Simulation summary

formula, symmetry, system, functional, remark, result, experiment
lead cadmium tin telluride (Pb2CdSnTe4), R3m, [0001] axis strained uniaxially by +1%, hybrid DFT (HSE06), -, calculated smallest direct gap 1.018 eV; energy difference ΔE with respect to the unstrained lattice 0.124 meV/atom; uniaxial normal stress (compression negative) 0.249 GPa, -
Ca2HgNBi, P4/mmm, -, rVV10, -, mean atomic volume 23.1 Å³/atom, -
SiC, I212121, at 5 GPa, DFT (r2SCAN), -, wavenumber of the lowest-lying optical phonon at the Brillouin zone centre (negative if imaginary) 250.4 cm^-1, -
W-Ru-Ag compound WRuAg2, Amm2, -, DFT-PBEsol, -, density of states within about 0.2 eV of the Fermi energy 0.719 states/eV per atom; VRH shear modulus G 60.83 GPa; isotropic Young's modulus in the Voigt–Reuss–Hill (VRH) scheme 160.9 GPa; Voigt-Reuss-Hill Poisson ratio ν_VRH 0.322; longitudinal wave speed c_L in a polycrystal 4.162 km/s; transverse sound velocity v_t of the polycrystalline aggregate 2.130 km/s, -
cinnabar-type HgO, -, -, vdW-DF-cx, -, calculated bandgap 1.37 eV, "HgO (montroydite, Pnma): band gap 1.9 eV"
KAuCl2, P63/mmc, -, HISS+SOC, -, CBM effective mass 0.67 m_e, -
titanium molybdenum sulfide (TiMoS4), R3m, "-2.4% [1-100] uniaxial strain, lateral dimensions fixed", HSE06+D3(BJ), -, density of states within about 0.2 eV of the Fermi energy 0.121 states/eV per atom; energy difference ΔE with respect to the unstrained lattice 7.041 meV/atom; uniaxial normal stress (compression negative) -5.609 GPa, -
CdSnP2 chalcopyrite, -, -, DFT (LDA), -, mean atomic volume 24.3 Å³/atom, -
Sc-Au-In compound Sc4Au3In, R-3m, under 4.5 GPa, DFT (r2SCAN), -, wavenumber of the lowest-lying optical phonon at the Brillouin zone centre (negative if imaginary) 26.10 cm^-1, -
Cd7Se5Te2, R3m, -, DFT-PBEsol, -, bulk modulus B_0 48 GPa, -
SrCaO2, P-4m2, -, HSEsol, doubtful: it includes the strain energy of another functional's geometry, ΔH_mix relative to CaO (F-43m) and SrO (F-43m) 13.47 meV/atom, -
Pd-Pt-In compound Pd3PtIn4, Pm, -, GAM, -, density of states within about 0.2 eV of the Fermi energy 0.410 states/eV per atom, -
Mn-Fe-Al-In compound Mn2Fe4Al3In3, I4/mmm, -, DFT-PBEsol, -, Voigt-Reuss-Hill Poisson ratio ν_VRH 0.357; longitudinal wave speed c_L in a polycrystal 4.335 km/s; transverse sound velocity v_t of the polycrystalline aggregate 2.045 km/s; Debye characteristic temperature from elastic data 284.2 K, -
KRbIn2As2O, Cm, shear strain of +0.75% between the [010] and [100] directions, r2SCAN+rVV10, -, energy difference ΔE with respect to the unstrained lattice 0.097 meV/atom; shear stress 0.159 GPa, -
Cd4Zn2Se3STe2, C2, -, DFT-PBEsol, -, heat of formation -0.52 eV per atom, -
ordered Si0.75Ge0.25S2, P1, -, HSE06+D3(BJ), -, CBM effective mass 0.82 m_e, -
tantalum molybdenum silicide (TaMo2Si6), C222, -, MACE-MPA-0 (machine-learned potential), without LO-TO splitting, maximum zone-center phonon frequency (no LO-TO splitting) 406 cm^-1, -
PbGe3, R3m, -, PET-MAD-S 1.6 (machine-learned potential), -, VRH shear modulus G 25.40 GPa; isotropic Young's modulus in the Voigt–Reuss–Hill (VRH) scheme 65.41 GPa; C11 86.40 GPa; C12 34.45 GPa; C13 30.95 GPa; C33 96.81 GPa, -
ordered Sr0.75Ca0.25Cl2, I4/mmm, -, DFT (r2SCAN), -, mean atomic volume 27.6 Å³/atom, -
Nb-Mo compound Nb5Mo3, P4/mmm, "under biaxial strain of +2% in the (100) plane, other dimensions fixed", DFT (r2SCAN), -, wavenumber of the lowest-lying optical phonon at the Brillouin zone centre (negative if imaginary) 34.50 cm^-1, -
Ca-Pd-Au-Ga compound CaPdAuGa2, I-4m2, -, r2SCAN-L, -, density of states within about 0.2 eV of the Fermi energy 0.436 states/eV per atom, -
hafnium germanide (Hf3Ge), Pm-3m, -, DFT (LDA), doubtful: it includes the strain energy of another functional's geometry, heat of formation -0.32 eV per atom, -
magnesium vanadium oxide (Mg2VO3), C2/m, -, DFT-PBEsol, -, magnetization M 0.00 μB/atom, -
AlPGeS, P3m1, -, DFT (LDA), -, "wavenumber of the lowest-lying optical phonon at the Brillouin zone centre (negative if imaginary) 77.72 cm^-1; relative permittivity ε_r (electronic contribution, averaged over directions) 8.597; long-wavelength index of refraction (isotropic average) 2.932", -